1. low-cristobalite SiO2(101) (single-silanol coverage: 4.9 nm⁻²), band of the O-H stretch of weakly hydrogen-bonded OH bonded to Si (the lower in wavenumber of 2 such; 2 modes per cell) at the reacting site before the step O-H* + HfCp(NMe2)3 → O-Hf(C5H5)(NMe2)2* + HNMe2, 1.6 nm² surface cell: PBEsol mean length of the bonds involved in the stretch 0.985 Å
2. unsupported GaN(100) film (NaCl structure, Fm-3m, 8 cation layers), 2×2 supercell, 2 H2O adsorbed on each surface per 36 Å² cell: one-shot HSE06 on r2SCAN+rVV10 orbitals and geometries (remark: not checked against measurements; it may have no barrier to the lower form; sensitive to the arrangement of H; only metastable) change in ionization potential relative to the bare film (from the bulk VBM, averaged over both surfaces) -3.39 eV
3. amorphous In-Zn-O with In:Zn = 1:1, O atom (bonded to 3 In; 3.90 Å from the defect) at interstitial H (charge +1; as a hydroxyl; nearest metals Zn at 2.5 Å, Zn at 2.5 Å, In at 2.7 Å, In at 3.0 Å and In at 3.0 Å): HSE06 on r2SCAN geometries (remark: such values missed their lab check; a learned potential made the glass) oxygen-17 quadrupolar coupling C_Q 3.85 MHz
4. thermal ALD of RuAl on Al/Ru-terminated RuAl(110) from Ru(chd)(CO)3, then AlH3(N(CH3)3), doses: 10 Pa for 2 s then 100 Pa for 10 s, with 5 s purges, chd: 1,3-cyclohexadiene: a mean-field microkinetic model on RPBE//rev-vdW-DF2 (worse than guessing on published processes) (remark: this model missed its lab check; growth from the precursor alone may be false; the model has no sink for the precursor's carbon, so any that stays limits growth; unlimited, CVD-like growth from an endless supply of gas, off the film's composition, with solid Al2O3 favoured; the co-reactant alone keeps depositing its own metal; not yet steady) net Al gain per ALD cycle at a substrate temperature of 200 °C 300000 atoms/nm², net Ru gain per ALD cycle at a substrate temperature of 200 °C 0.66 atoms/nm²